Calculated properties

When α-titanium is calculated with MS-PBEl, the density of states within about 0.4 eV of the Fermi energy is 1.194 states/eV per atom. We ran SCAN+rVV10 on a Ti-on-Hf substitution (14-fold site) in cubic Hf2Pt (space group Fd-3m) (1-in-16 replacement) and found that its computed energy of the lowest unoccupied state relative to the highest occupied state is 0.000 eV. When a nanosheet of rhombohedral SiSbSe3 (space group R-3) (1L) is calculated with rVV10, the E_form is -0.23 eV per atom. We ran r2SCAN on TiPdAl (space group P63/mmc) and found that its density of states within about 0.4 eV of the Fermi energy is 0.688 states/eV per atom. When a Cr-on-Al substitution in D019 trititanium aluminide (1-in-6 replacement) is calculated with PBEsol (remark: doubtful: the moment doesn't fit the electron count, so bands are partly filled on this k-mesh), the net spin magnetisation per cell is 1.91 μB and the highest spin magnetic moment among all atomic sites is 1.795 μB. When triclinic Pd8ON15 (space group P1) (intermediate pair configuration) is calculated with r2SCAN, the pairwise interaction energy ΔE_int (positive = repulsive) is -0.059 eV. When cubic PtGaGe (space group F-43m) is calculated with r2SCAN+SOC, the density of states within about 0.2 eV of the Fermi energy is 0.310 states/eV per atom and the mean magnitude of the group velocity on the Fermi surface is 9.162 10⁵ m/s. When Zn3Cd5SeTe7 (space group Pmm2) is calculated with TASK, the median energy of optical transitions is 5.660 eV.